Crystal; Symmetry; Functional; Result
TiFe2Pd9; P4/mmm; r2SCAN meta-GGA; "main component V_zz of the EFG tensor at Ti -0.29 ×10²¹ V/m²; Ti-site field-gradient asymmetry parameter 0.00; size of the Ti NMR quadrupolar coupling C_Q 1.76 MHz; highest Ti NQR frequency 0.376 MHz; main component V_zz of the EFG tensor at Fe 0.44 ×10²¹ V/m²; Fe-site field-gradient asymmetry parameter 0.00"
Cs2PdSb2; Cmcm; r2SCAN+rVV10; "main component V_zz of the EFG tensor at Sb 22.5 ×10²¹ V/m²; Sb-site field-gradient asymmetry parameter 0.08; size of the Sb NMR quadrupolar coupling C_Q 296 MHz; highest Sb NQR frequency 88.7 MHz"
TiTeS; P3m1; r2SCAN+rVV10; "main component V_zz of the EFG tensor at Ti -1.34 ×10²¹ V/m²; Ti-site field-gradient asymmetry parameter 0.00; size of the Ti NMR quadrupolar coupling C_Q 8.00 MHz; highest Ti NQR frequency 1.71 MHz; main component V_zz of the EFG tensor at Te -21.3 ×10²¹ V/m²; Te-site field-gradient asymmetry parameter 0.00"
Cu4CoS4; I-42m; r2SCAN meta-GGA; "main component V_zz of the EFG tensor at Co -0.85 ×10²¹ V/m²; Co-site field-gradient asymmetry parameter 0.36; size of the Co NMR quadrupolar coupling C_Q 8.62 MHz; highest Co NQR frequency 1.82 MHz; main component V_zz of the EFG tensor at S 4.13 ×10²¹ V/m²; S-site field-gradient asymmetry parameter 0.16"
K2AuTaSe4; Fddd; r2SCAN+rVV10; "main component V_zz of the EFG tensor at K 0.48 ×10²¹ V/m²; K-site field-gradient asymmetry parameter 0.28; size of the K NMR quadrupolar coupling C_Q 0.706 MHz; highest K NQR frequency 0.358 MHz; main component V_zz of the EFG tensor at Ta 4.34 ×10²¹ V/m²; Ta-site field-gradient asymmetry parameter 0.59"
Nb4V2In3C3; C2/c; r2SCAN meta-GGA; "main component V_zz of the EFG tensor at V 1.57 ×10²¹ V/m²; V-site field-gradient asymmetry parameter 0.34; size of the V NMR quadrupolar coupling C_Q 1.98 MHz; highest V NQR frequency 0.419 MHz"
CsV(C2O4)2·6H2O; C2/m; r2SCAN+U+rVV10; "main component V_zz of the EFG tensor at Cs -7.37 ×10²¹ V/m²; Cs-site field-gradient asymmetry parameter 0.54; size of the Cs NMR quadrupolar coupling C_Q 0.611 MHz; highest Cs NQR frequency 0.127 MHz; main component V_zz of the EFG tensor at V -8.36 ×10²¹ V/m²; V-site field-gradient asymmetry parameter 0.77"
Mg2Ni2Ga; Immm; r2SCAN meta-GGA; "main component V_zz of the EFG tensor at Mg -1.06 ×10²¹ V/m²; Mg-site field-gradient asymmetry parameter 0.80; size of the Mg NMR quadrupolar coupling C_Q 5.11 MHz; highest Mg NQR frequency 1.40 MHz; main component V_zz of the EFG tensor at Ni -3.77 ×10²¹ V/m²; Ni-site field-gradient asymmetry parameter 0.29"
Na2UO3(IO3)4; C2; r2SCAN meta-GGA; "main component V_zz of the EFG tensor at U 87.0 ×10²¹ V/m²; U-site field-gradient asymmetry parameter 0.51"
SrLaAgTe3; P2_1/m; r2SCAN+rVV10; "main component V_zz of the EFG tensor at La -2.13 ×10²¹ V/m²; La-site field-gradient asymmetry parameter 0.25; size of the La NMR quadrupolar coupling C_Q 10.6 MHz; highest La NQR frequency 2.26 MHz"
MgZnBi; C2/m; r2SCAN+rVV10; "main component V_zz of the EFG tensor at Mg 1.07 ×10²¹ V/m²; Mg-site field-gradient asymmetry parameter 0.01; size of the Mg NMR quadrupolar coupling C_Q 5.16 MHz; highest Mg NQR frequency 1.55 MHz; main component V_zz of the EFG tensor at Zn 8.82 ×10²¹ V/m²; Zn-site field-gradient asymmetry parameter 0.30"
CaIr2GaSi; P4/nmm; r2SCAN meta-GGA; "main component V_zz of the EFG tensor at Ca 1.56 ×10²¹ V/m²; Ca-site field-gradient asymmetry parameter 0.00; size of the Ca NMR quadrupolar coupling C_Q 1.54 MHz; highest Ca NQR frequency 0.330 MHz; main component V_zz of the EFG tensor at Ga -2.04 ×10²¹ V/m²; Ga-site field-gradient asymmetry parameter 0.00"
BaAu3As3; Pm-3n; r2SCAN+rVV10; "main component V_zz of the EFG tensor at Ba 0.00 ×10²¹ V/m²; main component V_zz of the EFG tensor at As 9.78 ×10²¹ V/m²; As-site field-gradient asymmetry parameter 0.00; size of the As NMR quadrupolar coupling C_Q 73.5 MHz; highest As NQR frequency 36.8 MHz"
Ba3Fe2InO8; P-3m1; r2SCAN+U; "main component V_zz of the EFG tensor at Fe -6.36 ×10²¹ V/m²; Fe-site field-gradient asymmetry parameter 0.40; main component V_zz of the EFG tensor at In -3.07 ×10²¹ V/m²; In-site field-gradient asymmetry parameter 0.13; size of the In NMR quadrupolar coupling C_Q 57.3 MHz; highest In NQR frequency 9.53 MHz"
Nb2PtAu; Cmmm; r2SCAN meta-GGA; "main component V_zz of the EFG tensor at Nb 3.03 ×10²¹ V/m²; Nb-site field-gradient asymmetry parameter 0.05; size of the Nb NMR quadrupolar coupling C_Q 23.4 MHz; highest Nb NQR frequency 3.91 MHz"
Rh2InSn2; Pmmn; r2SCAN meta-GGA; "main component V_zz of the EFG tensor at In 11.5 ×10²¹ V/m²; In-site field-gradient asymmetry parameter 0.52; size of the In NMR quadrupolar coupling C_Q 215 MHz; highest In NQR frequency 35.1 MHz"